1. LaCo2AsN (Cmcm, orthorhombic): r2SCAN + SOC N orbital moment for magnetization along the c axis 0.002 Bohr magnetons, orbital moment per N atom (M ∥ a) 0.002 Bohr magnetons
2. lithium cobalt iron oxide (Li2CoFeO4) (Imma, orthorhombic): r2SCAN+U net magnetization 0.00 μB/atom
3. rubidium tungsten oxide (Rb2WO4) (C2/m, monoclinic), Nb substituting for W, in the growth that favours it most: r2SCAN with HSE06 band edges (remark: further charges may be stable) defect formation energy at mid-gap 0.74 eV
4. Ba2CaTeO6 (Fm-3m, cubic), Te vacancy: DD-RSH-CAM (4+/3+) charge transition level above the VBM 1.40 eV, (4+/3+) charge transition level below the CBM 5.49 eV